DFT results

crystal & space group & case & functional & remark & result \\
\hline
CuGaCl$_{4}$ & Cmmm & P = 4 GPa & hybrid DFT (HSE06) & - & calculated minimum direct band gap 1.754 eV \\
ordered PtTe$_{0.5}$Se$_{1.5}$ & P2/m & +2% (001) biaxial strain & PBE+D3(BJ) & doubtful & density of states N(E) averaged over approximately E$_{F}$ ± 0.4 eV 0.293 states/eV per atom \\
ZnIn$_{2}$Se$_{4}$ (zinc indium selenide) & Aem2 & - & PET-OMAD-S+D3(BJ) (machine-learned potential) & - & B$_{0}$ 40 GPa \\
Al$_{3}$PAs$_{2}$ & Cmc2$_{1}$ & under uniaxial strain of +1.5% in the [010] direction & PBEsol+D3 & - & conduction-band effective mass 0.31 m0 \\
GeTe (germanium telluride) & - & atomically thin sheet, biaxial in-plane strain ε = -1% & DFT (PBEsol) & - & avg. NN distance r$_{NN}$ 2.698 Å; thickness d from the bottommost to the topmost atom 3.070 Å; shortest Te–X distance (X in the first shell) 2.698 Å; longest Te bond length in the first coordination shell 3.044 Å \\
CaZrP2 & R-3m & - & TPSS & - & calculated band gap 0.00 eV \\
ordered Cd$_{0.5}$Zn$_{0.5}$O & P3m1 & - & MACE-MPA-0 (machine-learned potential) & - & volume per atom 14.6 Å³ per atom \\
ZrPI & P3m1 & - & DFT (LDA) & without LO-TO splitting & highest Γ-point phonon frequency 325 cm-1 \\